Simulation summary

When an O atom (bonded to 1 In and 2 Ga at 1.85 to 2.13 Å) in a-In–Ga–Zn–O with cation ratio In:Ga:Zn = 1:3:2 (defect-free, quenched sample 7) is calculated with HSE06 on r2SCAN geometries (remark: such values missed their lab check; a learned potential made the glass), the quadrupole coupling C_Q of ¹⁷O is 5.77 MHz.
When an O atom (neighbours Zn at 1.95 Å (which has 4 O), Zn at 1.96 Å (4 O), Zn at 2.00 Å (2 O), Zn at 2.24 Å (5 O); 3.77 Å from the defect) at an O vacancy holding one H (charge -1; as H on metal; the missing O was bonded to 4 Zn; nearest metals Zn at 1.8 Å, Zn at 1.9 Å, Zn at 2.2 Å, Zn at 2.8 Å and Zn at 3.4 Å) in amorphous oxide of In and Zn in the atomic ratio 1:5 is calculated with HSE06 ΔSCF on r2SCAN geometries (remark: not checked against measurements; a learned potential made the glass; it may ionize in a larger cell; metals trap two of the electrons, and in HSE06 such forms are almost never as stable as charge +1; without the cell's charged background, about 0.2 eV higher per unit of positive charge), the core-level O 1s binding-energy shift (relative to its element's mean in the defect-free film) is -0.82 eV.